Simulation summary

1. interface between Tl(0001) and X1 oxyorthosilicate-type La2SiO5(100): r2SCAN+rVV10 with HSE06 band edges electron barrier 2.53 eV
2. ML WSSe (S side down) in contact with Ru(10-10): r2SCAN+rVV10 with HSE06 band edges (remark: this method failed a lab check: a barrier's change between two contacts, against spectra) electron barrier 0.684 eV, hole barrier 1.25 eV
3. Er/SiGe(001) Schottky contact: r2SCAN with HSE06 band edges (remark: 4f levels left out) electron barrier 0.249 eV, hole barrier 0.786 eV
4. Fm-3m Au(100) on P4/nmm SnO(001): r2SCAN+rVV10 with HSE06 band edges (remark: this method failed a lab check: a barrier's change between two metals on one substrate) electron barrier -0.233 eV, hole barrier 0.475 eV
5. Fd-3m YPt2(110) on C2/m Al2O3(100): r2SCAN+rVV10 with HSE06 band edges (remark: this method failed a lab check: a barrier's change between two metals on one substrate) electron barrier 1.90 eV, hole barrier 4.74 eV
6. Ni2Si/GaAs(110) Schottky contact: r2SCAN with HSE06 band edges (remark: this method failed a lab check: a barrier's change between two contacts on one III–V crystal; this method failed a lab check: a barrier's change between two nitrides or other such compounds on Si or Ge) electron barrier 0.571 eV, hole barrier 0.655 eV
7. P4/nmm ZrS(001) on C2/c Y2MoO6(100): r2SCAN+rVV10 with HSE06 band edges (remark: this method failed a lab check: a barrier's change between two metals on one substrate) electron barrier 0.322 eV, hole barrier 3.01 eV
8. Fm-3m Al(100) on P21/c ZrO2(110), lattice match 2: r2SCAN+rVV10 with HSE06 band edges (remark: this method failed a lab check: a barrier's change between two metals on one substrate) electron barrier 0.915 eV, hole barrier 4.29 eV [experimental value: Al on ZrO2: Schottky barrier for electrons = 1.6 eV (film, internal photoemission)]
9. ML arsenene in contact with Rh(111): r2SCAN+rVV10 with HSE06 band edges (remark: the sheet didn't stay whole; this method failed a lab check: a barrier's change between two contacts, against spectra) electron barrier 0.876 eV, hole barrier 1.23 eV
10. Fm-3m Pd(110) on I4/m Ga2Te5(101): r2SCAN+rVV10 with HSE06 band edges (remark: this method failed a lab check: a barrier's change between two metals on one substrate) electron barrier 0.888 eV, hole barrier 0.608 eV
11. ZrGe2/AlP(001) Schottky contact: r2SCAN with HSE06 band edges (remark: this method failed a lab check: a barrier's change between two contacts on one III–V crystal; this method failed a lab check: a barrier's change between two nitrides or other such compounds on Si or Ge) electron barrier 0.726 eV, hole barrier 1.53 eV
12. P63/mmc NiAs(10-10) on Pbcn BiVO4(010): r2SCAN+rVV10 with HSE06 band edges (remark: this method failed a lab check: a barrier's change between two metals on one substrate) electron barrier 0.853 eV, hole barrier 2.70 eV
13. P-6m2 NbN(10-12) on I-42m Cu2ZnSiTe4(001): r2SCAN+rVV10 with HSE06 band edges (remark: this method failed a lab check: a barrier's change between two metals on one substrate) electron barrier 0.445 eV, hole barrier 0.433 eV
14. P63/mmc Re(10-11) on P63mc ZnO(11-20): r2SCAN+rVV10 with HSE06 band edges (remark: this method failed a lab check: a barrier's change between two metals on one substrate) electron barrier 0.0283 eV, hole barrier 2.49 eV
15. P63/mmc TaS2(0001) on Immm Sr2PdO3(101): r2SCAN+rVV10 with HSE06 band edges (remark: this method failed a lab check: a barrier's change between two metals on one substrate) electron barrier 1.12 eV, hole barrier 0.910 eV
16. I4/mmm Gd2BiO2(001) on F-43m ZnSe(110): r2SCAN+rVV10 with HSE06 band edges (remark: this method failed a lab check: a barrier's change between two metals on one substrate; 4f levels left out) electron barrier -0.00963 eV, hole barrier 2.35 eV
17. Ho on AlGaSb2(001): r2SCAN with HSE06 band edges (remark: this method failed a lab check: a barrier's change between two contacts on one III–V crystal; this method failed a lab check: a barrier's change between two nitrides or other such compounds on Si or Ge; 4f levels left out) electron barrier -0.0111 eV, hole barrier 0.859 eV
18. Pm-3n Nb3Sn(100) on Fd-3m Y2Ti2O7(100): r2SCAN+rVV10 with HSE06 band edges (remark: this method failed a lab check: a barrier's change between two metals on one substrate) electron barrier 0.492 eV, hole barrier 4.01 eV
19. P63/mmc NiAs(10-10) on F-43m InAs(110): r2SCAN+rVV10 with HSE06 band edges (remark: this method failed a lab check: a barrier's change between two metals on one substrate) electron barrier -0.266 eV, hole barrier 0.557 eV
20. I41md NbP(101) on I-4 ZnIn2Se4(100): r2SCAN+rVV10 with HSE06 band edges (remark: this method failed a lab check: a barrier's change between two metals on one substrate) electron barrier 0.620 eV, hole barrier 1.20 eV
21. P4/mmm TiAl(110) on Fm-3m Li2S(111): r2SCAN+rVV10 with HSE06 band edges (remark: this method failed a lab check: a barrier's change between two metals on one substrate) electron barrier 1.52 eV, hole barrier 2.81 eV
22. P63/mmc PtSb(10-11) on F-43m BP(100): r2SCAN+rVV10 with HSE06 band edges (remark: this method failed a lab check: a barrier's change between two metals on one substrate) electron barrier 1.10 eV, hole barrier 0.846 eV
23. HfSi2 on Si(110): r2SCAN with HSE06 band edges electron barrier 0.486 eV, hole barrier 0.633 eV [experimental value: HfSi2 on Si: Schottky barrier for electrons = 0.53 eV (n-type Si)]
24. Im-3m W(111) on P-4m2 AlGaAs2(100) [zincblende (110)], fit 4: r2SCAN+rVV10 with HSE06 band edges (remark: this method failed a lab check: a barrier's change between two metals on one substrate) electron barrier 0.704 eV, hole barrier 1.05 eV